Computed values

vdW-DF gives LiMg (P4/mmm, tetragonal) a V/N of 20.7 Å³/atom. PET-OMAD-S (machine-learned potential) predicts that AuIrLa2Si2 (Imm2, orthorhombic) (+3% uniaxial strain along [100]) has a V/N of 22.2 Å³/atom. HSE06 predicts that a two-dimensional (2D) nanosheet of molybdenum disulphide (MoS2) (on the lattice of MoSe2) has an E_vac − E_VBM of 6.15 eV. revPBE gives Ag2Ni3PdSn2 (Pm, monoclinic) an E_f of -0.02 eV atom⁻¹.